When the band of the antisymmetric Si-O stretch of O bonded to two Si (one mode per cell) at the reacting site after the step O-H* + SiMe3(OMe) → O-SiMe2(OMe)* + CH4 on amorphous SiO2 surface with 4.1 OH groups per nm² (in-plane cell area of 1.5 nm²) is calculated with DFT (PBEsol) (remark: not checked against measurements; one small patch, and a learned potential made the glass; the product may have lower forms; rough, from few k-points), the infrared intensity (per cell, summed over both in-plane directions) is 230 km/mol. When the reaction SiFI* → SiI* + F* on Si-terminated Mo5Si3(110) is calculated with RPBE//rev-vdW-DF2, the activation barrier from the adsorbed reactant is 0.84 eV.